crystal, symmetry, system, method, result
monoclinic HfO₂, -, "Lu–F complex (Lu_Hf–F_O), charge state -1, total spin 1/2, O site with CN = 3 (avg. O–Hf 2.08 Å), point group ≈ C1", HSE, summed spin population Σρ(F) 0.01 electrons; summed spin population Σρ(Hf) 0.64 electrons; summed spin population Σρ(Lu) 0.00 electrons; summed spin population Σρ(O) 0.35 electrons
ZrSiO4, I41/amd, "F on O's site next to a vacancy of O, charge -2, spin 1/2, about Cs symmetry", DD-PBE0 on HSE06 geometries, summed spin population Σρ(F) 0.00 electrons; summed spin population Σρ(O) 0.24 electrons; summed spin population Σρ(Si) 0.18 electrons; summed spin population Σρ(Zr) 0.59 electrons